First-principles data

crystal  case  method  remark  result
amorphous Ga-Zn oxide (Ga:Zn = 5:1)  Ga atom (bonded to 4 O at 1.80 to 1.90 Å), defect-free, quenched sample 6  HSE06 on r2SCAN geometries  such values missed their lab check; a learned potential made the glass; the sign means little, as η is near 1  quadrupole coupling C_Q of ⁷¹Ga -12.1 MHz
Cl-terminated m-HfO₂(1̄11) (9.2 Cl nm⁻²)  ligand transfer Cl* + Si(CH3)3(NMe2) → NMe2* + SiCl(CH3)3, which hands NMe2 to a top Hf atom (originally bonded to 4 O and 3 Cl), 1.31 nm² supercell  RPBE//r2SCAN+rVV10  not checked against measurements; a far lower form of the product probably exists; includes the strain of a crowded layer  reaction energy (from the separated reactants to the adsorbed products, before desorption) 1.56 eV